crystal, symmetry, system, method, out-of-plane strain ε_⊥ for the (0001) orientation [%]
GaAl2PAs2, P3m1, -1% biaxial strain in the (0001) plane, PBEsol, 0.526